1. Heusler Au2HfIn: Meep, on r²SCAN WGP extinction ratio at 365 nm 24.9 dB, wire-grid polarizer transmittance at 365 nm 65 %
2. Y6Tl2C [Fm-3m]: Meep, on r²SCAN WGP extinction ratio at 365 nm 22.7 dB, wire-grid polarizer transmittance at 365 nm 66 %
3. MnO(SeO4) [C2/c]: Meep, on r²SCAN with the gap of HSE06 WGP extinction ratio at 365 nm 6.3 dB, wire-grid polarizer transmittance at 365 nm 86 %
4. La5IrSe4 [I4/mmm]: Meep, on r²SCAN WGP extinction ratio at 365 nm 14.4 dB, wire-grid polarizer transmittance at 365 nm 71 %
5. Ti2VO5 [C2/c]: Meep, on r²SCAN+U with the gap of HSE06 WGP extinction ratio at 365 nm 0.5 dB, wire-grid polarizer transmittance at 365 nm 94 %
6. CaV2O5 [Pmmn]: Meep, on r²SCAN with the gap of HSE06 WGP extinction ratio at 365 nm 0.8 dB, wire-grid polarizer transmittance at 365 nm 94 %
7. Sc4CP2 [Pbam]: Meep, on r²SCAN WGP extinction ratio at 365 nm 27.8 dB, wire-grid polarizer transmittance at 365 nm 66 %
8. NaZnSb2 [Pmmn]: Meep, on r²SCAN+rVV10 WGP extinction ratio at 365 nm 32.5 dB, wire-grid polarizer transmittance at 365 nm 64 %
9. Y4RuIn3 [Im-3m]: Meep, on r²SCAN WGP extinction ratio at 365 nm 29.5 dB, wire-grid polarizer transmittance at 365 nm 67 %
10. Cu6Mn9O20 [Cm]: Meep, on r²SCAN+U with the gap of HSE06 WGP extinction ratio at 365 nm 12.0 dB, wire-grid polarizer transmittance at 365 nm 70 %
11. Hf2Mn3Ir [P63/mmc], gap: HSE06, wavelength: 365, period: 100, width: 30, height: 150: Meep, on r²SCAN WGP extinction ratio at 365 nm 32.7 dB, wire-grid polarizer transmittance at 365 nm 66 %
12. ErMn3Fe3Sn6 [P6mm]: Meep, on r²SCAN WGP extinction ratio at 365 nm 31.9 dB, wire-grid polarizer transmittance at 365 nm 65 %
13. Ag2MgSnS4 [P-42m]: Meep, on r²SCAN with the gap of HSE06 WGP extinction ratio at 365 nm 5.3 dB, wire-grid polarizer transmittance at 365 nm 84 %
14. Ti2Te [C2/m]: Meep, on r²SCAN WGP extinction ratio at 365 nm 28.6 dB, wire-grid polarizer transmittance at 365 nm 65 %
15. MgTiIn2 [P4/mmm]: Meep, on r²SCAN WGP extinction ratio at 365 nm 36.1 dB, wire-grid polarizer transmittance at 365 nm 66 %
16. Ta2V3Si [P63/mmc]: Meep, on r²SCAN WGP extinction ratio at 365 nm 32.8 dB, wire-grid polarizer transmittance at 365 nm 66 %
17. Sr2Au9Zn3 [C222]: Meep, on r²SCAN+rVV10 WGP extinction ratio at 365 nm 17.9 dB, wire-grid polarizer transmittance at 365 nm 62 %
18. Sc3SiC [Pm-3m]: Meep, on r²SCAN WGP extinction ratio at 365 nm 40.5 dB, wire-grid polarizer transmittance at 365 nm 63 %
19. ThRu3Si2 [P6/mmm]: Meep, on r²SCAN WGP extinction ratio at 365 nm 30.2 dB, wire-grid polarizer transmittance at 365 nm 65 %
20. Heusler ScPd2Sn [Fm-3m]: Meep, on r²SCAN WGP extinction ratio at 365 nm 28.7 dB, wire-grid polarizer transmittance at 365 nm 65 %
21. Hf2Zr2O [P4/mmm]: Meep, on r²SCAN WGP extinction ratio at 365 nm 23.7 dB, wire-grid polarizer transmittance at 365 nm 66 %
22. Pd5AlSb [P4/mmm]: Meep, on r²SCAN WGP extinction ratio at 365 nm 22.3 dB, wire-grid polarizer transmittance at 365 nm 66 %
23. NbW2B4 [Immm]: Meep, on r²SCAN WGP extinction ratio at 365 nm 24.7 dB, wire-grid polarizer transmittance at 365 nm 65 %
24. BiCoTeO6 [P-31c]: Meep, on r²SCAN with the gap of HSE06 WGP extinction ratio at 365 nm 1.0 dB, wire-grid polarizer transmittance at 365 nm 95 %
25. HfPd15Sn4 [P4/mmm]: Meep, on r²SCAN+rVV10 WGP extinction ratio at 365 nm 25.8 dB, wire-grid polarizer transmittance at 365 nm 67 %
26. G-phase Ta6Fe16Si7 [Fm-3m]: Meep, on r²SCAN WGP extinction ratio at 365 nm 31.4 dB, wire-grid polarizer transmittance at 365 nm 66 %
27. Cu3MgV4O14 [P1]: Meep, on r²SCAN+U with the gap of HSE06 WGP extinction ratio at 365 nm 0.1 dB, wire-grid polarizer transmittance at 365 nm 96 %
28. TaNbReB4 [Imm2]: Meep, on r²SCAN WGP extinction ratio at 365 nm 28.9 dB, wire-grid polarizer transmittance at 365 nm 65 %
29. Sc8HfN6 [R-3]: Meep, on r²SCAN WGP extinction ratio at 365 nm 7.4 dB, wire-grid polarizer transmittance at 365 nm 66 %
30. inverse trirutile Cr2WO6 [P42/mnm]: Meep, on r²SCAN+U with the gap of HSE06 WGP extinction ratio at 365 nm 2.8 dB, wire-grid polarizer transmittance at 365 nm 92 %
31. MnNi7 [Fm-3m]: Meep, on r²SCAN WGP extinction ratio at 365 nm 26.8 dB, wire-grid polarizer transmittance at 365 nm 69 %
32. WC-type HfS [P-6m2], gap: HSE06, wavelength: 365, period: 100, width: 30, height: 150: Meep, on PBEsol WGP extinction ratio at 365 nm 29.7 dB, wire-grid polarizer transmittance at 365 nm 65 %